First-principles data

Gd2W4O15 (space group P21/c), U: 5, valence: 3
functional: r2SCAN+U, with Gd³⁺ and U = 5 eV
top of the occupied 4f states (r2SCAN+U): -4.2 eV
energy position of the first unoccupied 4f state from r²SCAN+U: 7.3 eV

Gd8Si4O19 (space group P1, triclinic), U: 5, valence: 3
functional: r2SCAN+U, with Gd³⁺ and U = 5 eV
top of the occupied 4f states (r2SCAN+U): -6.6 eV
energy position of the first unoccupied 4f state from r²SCAN+U: 4.9 eV

ErWO4Cl (space group C2/m, monoclinic), U: 5, valence: 3
functional: r2SCAN+U, with Er³⁺ and U = 5 eV
top of the occupied 4f states (r2SCAN+U): -3.8 eV
energy position of the first unoccupied 4f state from r²SCAN+U: 4.7 eV

Pr8CoV3O16(AsO4)4 (space group I-42m, tetragonal), U: 5, valence: 3
functional: r2SCAN+U, with Pr³⁺ and U = 5 eV
top of the occupied 4f states (r2SCAN+U): -1.6 eV
energy position of the first unoccupied 4f state from r²SCAN+U: 4.1 eV

Li6Gd2UN6 (space group P-31m, trigonal), U: 5, valence: 3
functional: r2SCAN+U, with Gd³⁺ and U = 5 eV
remark: with that U on Gd alone
top of the occupied 4f states (r2SCAN+U): -5.9 eV
energy position of the first unoccupied 4f state from r²SCAN+U: 5.7 eV